First-principles data

Task: estimate the PET-OMat-S (machine-learned potential) result for Fe6PtPd (P4/mmm, #123).
Answer: G_VRH 35.36 GPa, isotropic Young's modulus in the Voigt–Reuss–Hill (VRH) scheme 96.92 GPa, elastic tensor component C11 144.5 GPa, elastic tensor component C12 113.5 GPa, elastic tensor component C13 117.3 GPa and elastic tensor component C33 137.2 GPa

Task: estimate the r²SCAN result for MnMgSe2 (R3m, #160) (remark: not the ground state).
Answer: total magnetic moment per atom 1.25 μB per atom

Task: estimate the LDA result for Sn2ZnO3 (Cmm2, #35).
Answer: formation energy -1.45 eV/atom

Q: What does GGA-PBE give for WMoO6 (Cmm2) (+3% uniaxial strain along [001])?
A: The strain energy per atom is 2.175 meV/atom and the σ (uniaxial, tension positive) is 1.671 GPa.